At the DFT-PBEsol level, hexagonal MgLaZn (No. 189) shows a lowest optical phonon at the zone centre (negative if imaginary) of 72.85 cm⁻¹.

At the GAM level, cubic HfMnCoGe (No. 216) shows a lowest optical phonon at the zone centre (negative if imaginary) of 198.1 cm⁻¹.